hexagonal PtBaSb in P-6m2, #187 / r2SCAN meta-GGA / volume per atom 29.9 Å³/atom